Simulation summary

r2SCAN0 gives La₂Si₃O₉ [P6₃/m, #176] (remark: without LO-TO splitting) a top zone-centre optical mode of 1109 1/cm. r2SCAN+rVV10 gives InGaSe₃S₂ [P1, #1] an average volume per atom of 25.1 A^3/atom.